{"formula": "Si₂CN₄", "sg": "Aea2", "xc": "r2SCAN", "remark": "signs depend on the cell's orientation", "r51 (ionic) [pm/V]": 0.02, "r13 (ionic) [pm/V]": 0.14}
{"formula": "ordered BeSe₀.₅S₀.₅", "sg": "I4̄2d", "xc": "r2SCAN", "remark": "signs depend on the cell's orientation", "r63 (ionic) [pm/V]": -0.75, "r41 (ionic) [pm/V]": -0.74}
{"formula": "Al₂Cu₂SeS₃", "sg": "C2", "xc": "r2SCAN", "remark": "signs depend on the cell's orientation", "r32 (ionic) [pm/V]": 0.46}
{"formula": "Be2TeSe", "sg": "P-4m2", "xc": "r2SCAN", "remark": "signs depend on the cell's orientation", "r51 (ionic) [pm/V]": 0.87, "r13 (ionic) [pm/V]": 0.77}
{"formula": "ordered MgSe₀.₅S₀.₅", "sg": "I4̄2d", "xc": "r2SCAN", "remark": "signs depend on the cell's orientation", "r41 (ionic) [pm/V]": -0.68, "r63 (ionic) [pm/V]": -0.67}
{"formula": "B3 beryllium telluride", "xc": "r2SCAN", "remark": "signs depend on the cell's orientation", "r41 (ionic) [pm/V]": 0.78}